We ran PBEsol+DMFT on Ni2BiSbP2 (P21) and found that its computed band gap is 0.00 eV.

When the (001) surface plane of BiAlO$_3$ (Pcca) (9.8 Å thick layer) is calculated with HSE06, the computed band gap is 2.91 eV.

When the (311) surface plane of cubic Pt$_3$Al (4.7 Å thick layer) is calculated with HSE06, the computed band gap is 0.00 eV.

When the (010) surface plane of Ba$_2$InPbP (P2$_1$/m) (7.1 Å thick layer) is calculated with r2SCAN, the computed band gap is 0.00 eV.

We ran LDA on the (001) surface plane of CaAs$_2$ (Pnma) (5.2 Å thick layer) and found that its computed band gap is 0.00 eV.

When Sc$_2$HfIr$_3$ (P4/mmm) is calculated with HSE06, the computed band gap is 0.00 eV.

We ran HSE06 on the (101) surface plane of Ca$_4$InSb (P4/mmm) (12.9 Å thick layer) and found that its computed band gap is 0.28 eV.

When the (100) surface plane of HfTiSi (P4/nmm) (11.2 Å thick layer) is calculated with HSEsol+SOC, the computed band gap is 0.00 eV.

We ran LDA+U on ZnGa$_2$S$_2$Te$_2$ (P1) and found that its computed band gap is 1.31 eV.

We ran PBEsol on the (11-20) surface plane of LaPdAuIn (R3m) (7.1 Å thick layer) and found that its computed band gap is 0.00 eV.

When the (11-20) surface of CaAl2Si2-type BaMg2As2 (P-3m1) (8.9 Å film) is calculated with r2SCAN, the computed band gap is 1.71 eV.

We ran GW (G0W0@PBEsol) on ScGaAlInN$_4$ (Pm) and found that its computed band gap is 2.84 eV.